Calculated properties

| crystal | symmetry | system | functional | remark | surface energy per unit area [J m-2] |
|---|---|---|---|---|---|
| CuSr (11-20) | R-3m | 8.5-Å-thick slab | r2SCAN+SOC | doubtful: it includes the strain energy of another functional's geometry | 0.7 |
| Co4Ir3 (11-20) | R-3m | 6.6-Å-thick slab | DFT-LDA | doubtful: it includes the strain energy of another functional's geometry | 3.5 |
| Sc3P (010) | Pnma | 12.4-Å-thick slab | PET-OMat-S (machine-learned potential) | - | 1.2 |
| InTaO3 | C2/m | (110) surface, 12.5 Å film | HISS | doubtful: it includes the strain energy of another functional's geometry | 0.6 |
| SnCu2S3 (100) | Cmc2_1 | 11.4-Å-thick slab | r2SCAN meta-GGA | - | 0.3 |
| Ni2La2Ca (100) | Cmmm | 8.3-Å-thick slab | DFT-LDA | doubtful: it includes the strain energy of another functional's geometry | 0.9 |
| CuPt-ordered InGaSb2 | R3m | (11-20) surface, 6.7 Å film | r2SCAN meta-GGA | - | 0.5 |
| AlLiH4 (001) | I4_1/a | 10.4-Å-thick slab | GGA-PBEsol | - | 0.2 |
| Co2Sc2Si (100) | Immm | 7.5-Å-thick slab | r2SCAN meta-GGA | - | 1.9 |
| half-Heusler PtTmSb (110) | - | 4.6-Å-thick slab | r2SCAN meta-GGA | - | 0.9 |
| PtLaAs (11-20) | P-6m2 | 8.7-Å-thick slab | r2SCAN meta-GGA | - | 1.2 |
| GdHg | Pm-3m | (110) surface, 10.4 Å film | CHGNet 0.3.0 (machine-learned potential) | - | 0.4 |
| Nd2Fe2O3Se2 | I4/mmm | (100) surface, 3.9 Å film | GGA-PBEsol | - | 0.7 |
| Hf3P (010) | Cmcm | 10.2-Å-thick slab | r2SCAN meta-GGA | - | 2.0 |
| Hg2AgBSe4 (100) | I-4 | 11.5-Å-thick slab | r2SCAN+D4 | doubtful: it includes the strain energy of another functional's geometry | 0.5 |
| AlIn2Sb3 (010) | Imm2 | 13.6-Å-thick slab | r2SCAN meta-GGA | - | 0.5 |
| MgYPdAg | F-43m | (110) surface, 21.6 Å film | r2SCAN meta-GGA | - | 1.0 |
| Ni3PdFe (001) | P-1 | 10.7-Å-thick slab | HSE06 hybrid DFT | doubtful: it includes the strain energy of another functional's geometry | 2.0 |
| In3Ga2Sb5 | I-4m2 | (100) surface, 6.7 Å film | GGA-PBEsol | - | 0.5 |
| phi-In2Ag (100) | I4/mcm | 13.6-Å-thick slab | SevenNet-0 (machine-learned potential) | - | 0.4 |
| Sn2Ge3Se2Te3 | R3m | (11-20) surface, 8.3 Å film | r2SCAN meta-GGA | - | 0.2 |
| Ni5ZrSc4 (101) | P4/mmm | 12.2-Å-thick slab | HSE06 hybrid DFT | doubtful: it includes the strain energy of another functional's geometry | 1.8 |
| FeMnYSi2 (100) | I-4m2 | 5.8-Å-thick slab | HSE06 hybrid DFT | doubtful: it includes the strain energy of another functional's geometry | 1.8 |
| Cu3LaP2 (100) | C2/m | 6.6-Å-thick slab | MACE-MPA-0 (machine-learned potential) | - | 1.2 |